DFT results

[DFT (PBE)] CuNi2O4 (space group Fd-3m): largest local magnetic moment (spin contribution) = 0.424 Bohr magnetons, enthalpy of mixing ΔH_mix from the Fd-3m end members Ni3O4 and Cu3O4 = -103.0 meV/atom